HSE12s predicts that a neutral Ce vacancy in CeRu2P2 (I4/mmm) (25-atom cell) has a DOS within ~0.4 eV of EF of 0.292 states/eV per atom, a degree of spin polarisation around EF of -0.49 %, a total spin moment per cell of 3.816 μ_B and a maximum atom-resolved spin moment of 0.978 μ_B.